First-principles data

ωB97M-V//ωB97X-D3(BJ) predicts that gaseous Hf(OMe)4(OH2) (name: aquatetramethoxohafnium) (remark: more diffuse functions might bind the anion more; the ion is at best metastable) has a H 1s share of the extra electron's orbital in the relaxed anion of 16 %, a O 2s share of the extra electron's orbital in the relaxed anion of 4 %, a share of the extra electron's orbital in the relaxed anion that lies outside the free atoms' occupied shells of 72 % and a root-mean-square radius of the extra electron's orbital in the relaxed anion of 4.0 Å.